Computed values

We ran RPBE//r²SCAN+rVV10 on the reaction O-H* + HfCp(NMe2)3 → O-Hf(C5H5)(NMe2)2* + HNMe2 (first ligand exchange) on hydroxylated monoclinic ZrO2(001), with 7.5 bridging OH per nm² (computational cell spanning 1.07 nm^2) (remark: not checked against measurements) and found that its E(separated products) − E(separated reactants) is 0.65 eV, its net energy change from isolated reactants to isolated products at the most favorable site examined is 0.35 eV and its reaction energy ΔE from non-interacting reactants to adsorbed products, desorption not included is 0.84 eV.